At the r2SCAN level, CsCdBi (space group P4/nmm) (+3.6% shear strain between [100] and [001]) shows a calculated band gap of 0.00 eV.
At the PBEsol level, In2B6N5P3 (space group P3m1, #156) shows a calculated band gap of 0.00 eV.
At the BEEF-vdW level, In2Mg3O6 (space group R3m, #160) shows a calculated band gap of 1.48 eV.
At the r2SCAN50 level, chalcopyrite BeSiAs2 shows a calculated band gap of 3.68 eV.
At the HSE12 level, Ga2In2N3Sb (space group R3m, #160) (at 8 GPa) shows a calculated band gap of 0.00 eV.
According to HSE06, W2SeS2Te (space group Cm, #8) (+0.5% uniaxial strain along [001]) has a calculated band gap of 0.85 eV.
At the HSE06 level, Pt2CsFr3H4 (space group Amm2, #38) (+3% biaxial strain in the (100) plane) shows a calculated band gap of 2.02 eV.
According to HSEsol+SOC, Al4HgIn3Zn4 (space group I4mm, #107) has a calculated band gap of 0.00 eV.
At the HSE06 level, SnFCl (space group P4/nmm, #129) shows a calculated band gap of 3.31 eV.
According to DD-r2SCANH, CsRbOsO2F4 (space group Cm) has a calculated band gap of 5.72 eV.
According to M08-HX, Al3GaSbAs3 (space group R3m, #160) (-2.4% uniaxial strain along [1-100]) has a calculated band gap of 2.72 eV.
At the HSE06 level, YC6 (space group R-3m, #166) (on the lattice of CaC6) shows a calculated band gap of 0.00 eV.